Simulation summary

Heusler Ga2IrLi
functional: r2SCAN + spin-orbit coupling + Boltzmann transport
remark: the same calculation in r2SCAN missed its lab check
phonon-limited electrical resistivity at 295 K: 19.5 μΩ·cm
phonon-limited electrical resistivity at 373 K: 24.8 μΩ·cm
phonon-limited electrical resistivity at 673 K: 45.1 μΩ·cm

theta-Al2Cu (space group No. 140)
functional: r2SCAN + Boltzmann transport
remark: this method missed its lab check
phonon-limited electrical resistivity along a at 295 K: 5.51 μΩ·cm
electrical resistivity due to phonon scattering at 295 K, current along c: 5.27 μΩ·cm
average electrical resistivity over crystal directions at 295 K, phonon scattering only: 5.43 μΩ·cm

Li3Tl (space group No. 225)
functional: PBEsol + Boltzmann transport with electron-phonon scattering
remark: the same calculation in r2SCAN missed its lab check
phonon-limited electrical resistivity at 295 K: 14.7 μΩ·cm
phonon-limited electron mean free path at 295 K, calculated as ρλ divided by the phonon-limited resistivity: 6.92 nm

half-Heusler AuBiCa
functional: r2SCAN + Boltzmann transport with electron-phonon scattering
remark: this method missed its lab check; without dispersion, so weakly bound layers or chains may lie too far apart
phonon-limited electrical resistivity at 295 K: 36.2 μΩ·cm
phonon-limited electron mean free path at 295 K, calculated as ρλ divided by the phonon-limited resistivity: 26.3 nm